Calculated properties

HSE12 predicts that SrCaF4 in R-3m, no. 166 has a computed lowest direct band-gap energy E_dir of 9.815 eV.

PET-MAD-S 1.6+D3(BJ) (machine-learned potential) gives LaFBr2 in P6_3/mmc, no. 194 an average volume per atom of 26.6 Å³/atom.

HSE12s gives AgAs in P-3m1, no. 164 a computed bandgap of 0.00 eV.

r2SCAN-L gives Cu3AsSeS3 in R3m, no. 160 a density of states N(E) averaged over approximately EF ± 0.4 eV of 0.457 states/eV per atom and a formation energy referenced to the P-43m phases of Cu3AsS4 and Cu3AsSe4 of 5.326 meV/atom.

SCAN+rVV10 gives Sr2GaAuN in P4/mmm, no. 123 a density of states N(E) averaged over approximately EF ± 0.2 eV of 0.469 states/eV per atom.

PET-OMat-S (machine-learned potential) predicts that C7Si in R3m, no. 160 (remark: without LO-TO splitting) has a highest phonon wavenumber at q = 0 (without LO–TO splitting) of 1260 cm-1.

r²SCAN predicts that In7AlAs8 in F-43m, no. 216 has an average volume per atom of 27.7 Å³/atom.

MS-PBEl gives Ni2In in Fd-3m (on the lattice of Cu2In) a total magnetic moment per atom of 0.18 μB per atom.